## ZrAg2In4 (P4/mmm)
PET-MAD-S 1.6 (machine-learned potential) results
remark: without LO-TO splitting
highest Γ-point phonon frequency: 182 1/cm

## AgTeF₆ (Fm3̄m)
r2SCAN results
mean atomic volume: 19.9 A^3/atom

## BaHgSbH (P4/nmm)
mBEEF results
E_form: -0.58 eV/atom

## CsCu₃S₂ (C2/m)
r2SCAN results
remark: without LO-TO splitting
highest Γ-point phonon frequency: 321 1/cm